DFT results

| crystal | system | method | remark | X-ray absorption cross-section σ at O K-edge peak 1 of 2 [Mb] | X-ray absorption cross-section σ at the 2nd of 2 O K-edge peaks [Mb] |
|---|---|---|---|---|---|
| amorphous InGaZnO4 | O atom (neighbours Ga at 1.90 Å (which has 5 O), In at 2.09 Å (6 O), In at 2.10 Å (5 O); 2.55 Å from the defect) at an O vacancy (charge +2; the missing O was bonded to 2 In and 1 Zn; nearest metals Zn at 2.1 Å, In at 2.2 Å, In at 2.4 Å, Ga at 3.1 Å and Ga at 3.4 Å), convolved with a 1 eV broadening function, energies calibrated on the observed peak of ZnO | r2SCAN with a full core hole | not checked against measurements; a learned potential made the glass | 0.82 | 1.02 |